1. Y3Au2Al4 in C2/m, no. 12: r²SCAN unscreened plasma energy of free electrons 3.05 eV, least unscreened plasma energy over polarisations 2.60 eV, lowest plasmon 13.18 eV, plasmonic quality −ε1/ε2 at 633 nm 0.27, sunlight absorbed by an opaque piece 43 %, daylight through a 10 nm film 33 %
2. Rh2Ga5 in C2/c, no. 15: r²SCAN unscreened plasma energy of free electrons 3.08 eV, least unscreened plasma energy over polarisations 2.45 eV, lowest plasmon 15.93 eV, sunlight absorbed by an opaque piece 44 %, daylight through a 10 nm film 20 %, width of hyperbolic range 0.00 eV
3. HfTi3In2C2 in P3m1, no. 156: r²SCAN unscreened plasma energy of free electrons 3.70 eV, least unscreened plasma energy over polarisations 1.73 eV, lowest plasmon 14.96 eV, sunlight absorbed by an opaque piece 48 %, daylight through a 10 nm film 23 %, width of hyperbolic range 0.00 eV
4. NbRh3In2 in P4/mmm, no. 123: r²SCAN unscreened plasma energy of free electrons 4.81 eV, least unscreened plasma energy over polarisations 4.50 eV, lowest plasmon 12.55 eV, plasmonic quality −ε1/ε2 at 633 nm 0.06, sunlight absorbed by an opaque piece 41 %, daylight through a 10 nm film 23 %
5. VRuAu in P4/nmm, no. 129: r²SCAN unscreened plasma energy of free electrons 4.68 eV, least unscreened plasma energy over polarisations 3.20 eV, lowest plasmon 11.30 eV, sunlight absorbed by an opaque piece 34 %, daylight through a 10 nm film 11 %, width of hyperbolic range 0.00 eV
6. RhPt3Cu2 in P4/mmm, no. 123: r²SCAN unscreened plasma energy of free electrons 6.28 eV, least unscreened plasma energy over polarisations 5.44 eV, plasmonic quality −ε1/ε2 at 633 nm 0.69, sunlight absorbed by an opaque piece 26 %, daylight through a 10 nm film 20 %, width of hyperbolic range 0.00 eV
7. LaY2ScSe4 in P2/m: r²SCAN unscreened plasma energy of free electrons 5.38 eV, least unscreened plasma energy over polarisations 5.28 eV, lowest plasmon 16.40 eV, plasmonic quality −ε1/ε2 at 633 nm 1.1, sunlight absorbed by an opaque piece 37 %, daylight through a 10 nm film 73 %
8. Y8BiAs3Te4 in R-3m, no. 166: r2SCAN+rVV10 unscreened plasma energy of free electrons 3.34 eV, least unscreened plasma energy over polarisations 2.82 eV, lowest plasmon 15.95 eV, sunlight absorbed by an opaque piece 63 %, daylight through a 10 nm film 56 %, width of hyperbolic range 0.00 eV
9. Ni2AsTe in P-6m2: r²SCAN unscreened plasma energy of free electrons 5.72 eV, least unscreened plasma energy over polarisations 5.61 eV, lowest plasmon 19.77 eV, plasmonic quality −ε1/ε2 at 633 nm 0.73, sunlight absorbed by an opaque piece 31 %, daylight through a 10 nm film 31 %
10. Fe4CoGe2 in R-3m: r²SCAN unscreened plasma energy of free electrons 5.46 eV, least unscreened plasma energy over polarisations 4.85 eV, plasmonic quality −ε1/ε2 at 633 nm 0.07, sunlight absorbed by an opaque piece 41 %, daylight through a 10 nm film 23 %, mean interband ε2 from 800 to 2500 nm 23
11. CaAg5Ga2 in Immm, no. 71: r²SCAN unscreened plasma energy of free electrons 5.61 eV, least unscreened plasma energy over polarisations 5.25 eV, lowest plasmon 7.91 eV, plasmonic quality −ε1/ε2 at 633 nm 1.4, sunlight absorbed by an opaque piece 26 %, daylight through a 10 nm film 38 %
12. K2Pd3As in R-3m, no. 166: r²SCAN unscreened plasma energy of free electrons 3.53 eV, plasmonic quality −ε1/ε2 at 633 nm 0.06, sunlight absorbed by an opaque piece 54 %, daylight through a 10 nm film 42 %, width of hyperbolic range 0.00 eV, mean interband ε2 from 800 to 2500 nm 16